β-Ga2O3 (space group C2/m), S on O's site next to Zn on Ga's site, charge 0, spin 1/2, on the Ga site with 4 O at a mean 1.84 Å and the O site with 3 Ga at a mean 1.91 Å, about Cs symmetry, nucleus: S with 1 Zn at 2.31 Å and 2 Ga at 2.31 to 2.32 Å, part of the defect and with the most spin by PBEsol on HSE06 geometries (remark: this charge is never the stable one) → ³³S NQCC -28.8 MHz, net spin within the atom's Voronoi cell 0.590 electrons
alpha-quartz SiO2 (space group P3221), Hf on Si's site next to S on O's site, charge +3, spin 1/2, about C1 symmetry, nucleus: S with 1 O at 1.58 Å and 1 Si at 2.34 Å, part of the defect and with the most spin by HSE06 (remark: the sign means little, as η is near 1) → ³³S NQCC 37.1 MHz, η_EFG 0.99
aluminum nitride, pair made of sulfur substituting for nitrogen and zirconium substituting for aluminum, charge -1, spin 1/2, about C1 symmetry, nucleus: S with 3 Al at 2.18 to 2.19 Å and 1 Zr at 2.42 Å, part of the defect, 2.42 Å from the atom with the most spin by PBEsol on HSE06 geometries (remark: the ground state is unsure) → ³³S NQCC 3.30 MHz, net spin within the atom's Voronoi cell 0.067 electrons
baddeleyite-type hafnium oxide, pair made of sulfur substituting for oxygen and tungsten substituting for hafnium, charge -1, spin 3/2, on the O site with 3 Hf at a mean 2.08 Å, about C1 symmetry, nucleus: S with 1 W at 2.29 Å and 2 Hf at 2.40 to 2.49 Å, part of the defect, 2.29 Å from the atom with the most spin by PBEsol on HSE06 geometries → ³³S NQCC -4.53 MHz, net spin within the atom's Voronoi cell 0.097 electrons
zinc oxide, pair made of sulfur substituting for oxygen and an oxygen monovacancy, charge +1, spin 1/2, about Cs symmetry, nucleus: S with 4 Zn at 2.24 to 2.30 Å, part of the defect, 2.24 Å from the atom with the most spin by r2SCAN on HSE06 geometries (remark: this charge is never the stable one) → ³³S NQCC -5.66 MHz, net spin within the atom's Voronoi cell 0.048 electrons